{"formula": "short-circuited ZrB₂/wz-Al₀.₇₅Y₀.₂₅N/ZrB₂ heterostructure (Zr-terminated electrodes, all layers (0001)-oriented)", "case": "t = 8 cation planes, ordered alloy with the scarcer cation in zigzag chains, ZrB₂ (AlB₂ structure) with in-plane lattice set to the film's, abrupt interfaces, single ferroelectric domain, plane index counted from the interface P is directed away from", "xc": "r2SCAN+rVV10", "remark": "not checked against measurements; the electrode is strained by up to 5.6%", "g(EF) for cation layer 1 [per eV per cation]": 0.061, "g(EF) for cation layer 2 [per eV per cation]": 0.011, "g(EF) for cation layer 3 [per eV per cation]": 0.0031, "g(EF) for cation layer 4 [per eV per cation]": 0.00059, "g(EF) for cation layer 5 [per eV per cation]": 0.00026, "g(EF) for cation layer 6 [per eV per cation]": 0.0013}
{"formula": "wurtzite Al₀.₆₇Sc₀.₃₃N(0001) thin-film capacitor with its top and bottom Pt(111) electrodes shorted together", "case": "8 cation planes thick, ordered alloy with zigzag chains of the rarer cation, fcc Pt strained to fit the film, abrupt single-domain model, polarized from bottom to top, with one added H atom in the layer of cation plane 2 from the bottom, one per 55 Å², neutral cell, planes counted from the interface that the polarization points away from", "xc": "r2SCAN+rVV10", "remark": "not checked against measurements", "g(EF) for cation layer 1 [per eV per cation]": 0.020, "g(EF) for cation layer 2 [per eV per cation]": 0.0034, "g(EF) for cation layer 3 [per eV per cation]": 0.00032, "g(EF) for cation layer 4 [per eV per cation]": 8.9e-05, "g(EF) for cation layer 5 [per eV per cation]": 0.00029, "g(EF) for cation layer 6 [per eV per cation]": 0.00066}
{"formula": "shorted capacitor of tetragonal (P42/nmc) ZrO2 (100) between O-ended IrO2(100) electrodes", "case": "8 cation planes thick, clamped to the polar phase's lattice, pseudocubic indices, fourfold axis in the plane along the polar phase's long axis, rutile IrO2 strained to fit the film, single domain, planes counted from an interface, mean of both sides", "xc": "r2SCAN+rVV10", "remark": "not checked against measurements", "g(EF) for cation layer 1 [per eV per cation]": 0.033, "g(EF) for cation layer 2 [per eV per cation]": 0.0022, "g(EF) for cation layer 3 [per eV per cation]": 0.00018, "g(EF) for cation layer 4 [per eV per cation]": 1.6e-05}
{"formula": "wurtzite Al₀.₆₇Sc₀.₃₃N(0001) thin-film capacitor with its top and bottom Mo(110) electrodes shorted together", "case": "8 cation planes thick, ordered alloy with zigzag chains of the rarer cation, bcc Mo strained to fit the film, single domain, with Ga in place of all the outermost cations at its top interface, polarized away from the top interface, planes counted from the interface that the polarization points away from", "xc": "r2SCAN+rVV10", "remark": "not checked against measurements; an interface reacted", "g(EF) for cation layer 1 [per eV per cation]": 0.051, "g(EF) for cation layer 2 [per eV per cation]": 0.0042, "g(EF) for cation layer 3 [per eV per cation]": 0.00081, "g(EF) for cation layer 4 [per eV per cation]": 0.00013, "g(EF) for cation layer 5 [per eV per cation]": 0.00025, "g(EF) for cation layer 6 [per eV per cation]": 0.0013}
{"formula": "metal-ferroelectric-metal stack of (111)-oriented Pca2_1 Hf₀.₅Zr₀.₅O₂ and Pt(111) electrodes at zero bias", "case": "6 cation planes thick, ordered alloy, fcc Pt strained to fit the film, abrupt single-domain model, polarization counted from cubic fluorite, with Ta in place of all the outermost cations and 1/2 O added for each outermost cation at its top interface, polarized toward the top interface, planes counted from the interface that the polarization points away from", "xc": "r2SCAN+rVV10", "remark": "not checked against measurements; an electrode reconstructed", "g(EF) for cation layer 1 [per eV per cation]": 0.033, "g(EF) for cation layer 2 [per eV per cation]": 0.0022, "g(EF) for cation layer 3 [per eV per cation]": 0.00011, "g(EF) for cation layer 4 [per eV per cation]": 6.3e-05, "g(EF) for cation layer 5 [per eV per cation]": 0.0015, "g(EF) for cation layer 6 [per eV per cation]": 0.051}
{"formula": "shorted PbTiO₃-based FeCAP (P4mm phase, (001) orientation) with Rh(001) electrodes", "case": "TiO₂-terminated bottom, PbO-terminated top, 16 cation monolayers, fcc Rh electrodes strained to match the film, abrupt single-domain supercell, polarization pointing toward the top electrode, plane 1 at the interface the polarization points away from", "xc": "r2SCAN+rVV10", "remark": "not checked against measurements", "g(EF) for cation layer 1 [per eV per cation]": 0.089, "g(EF) for cation layer 2 [per eV per cation]": 0.0041, "g(EF) for cation layer 3 [per eV per cation]": 0.0015, "g(EF) for cation layer 4 [per eV per cation]": 0.00017, "g(EF) for cation layer 5 [per eV per cation]": 5.2e-05, "g(EF) for cation layer 6 [per eV per cation]": 7.8e-06}
{"formula": "a shorted capacitor of tetragonal (P4mm) PbZr0.5Ti0.5O3 (001) between Ni(001) electrodes", "case": "16 cation planes thick, ending in (Zr,Ti)O2 below and PbO above, ordered alloy, fcc Ni strained to fit the film, single domain, polarized toward the top interface, planes counted from the interface that the polarization points away from", "xc": "r2SCAN+rVV10", "remark": "not checked against measurements", "g(EF) for cation layer 1 [per eV per cation]": 0.028, "g(EF) for cation layer 2 [per eV per cation]": 0.0047, "g(EF) for cation layer 3 [per eV per cation]": 0.0011, "g(EF) for cation layer 4 [per eV per cation]": 0.00012, "g(EF) for cation layer 5 [per eV per cation]": 3.5e-05, "g(EF) for cation layer 6 [per eV per cation]": 4.6e-06}
{"formula": "ferroelectric orthorhombic (Pca2_1) Hf₀.₅Zr₀.₅O₂(001) sandwiched between RuAl(110) electrodes under short-circuit conditions", "case": "8 cation planes thick, ordered alloy, CsCl-type RuAl strained to fit the film, abrupt single-domain model, polarization counted from cubic fluorite, with 1 O removed for each outermost cation at its top interface, polarized toward the top interface, planes counted from the interface that the polarization points away from", "xc": "r2SCAN+rVV10", "remark": "not checked against measurements", "g(EF) for cation layer 1 [per eV per cation]": 0.071, "g(EF) for cation layer 2 [per eV per cation]": 0.0044, "g(EF) for cation layer 3 [per eV per cation]": 0.00038, "g(EF) for cation layer 4 [per eV per cation]": 7e-05, "g(EF) for cation layer 5 [per eV per cation]": 0.00040, "g(EF) for cation layer 6 [per eV per cation]": 0.0067}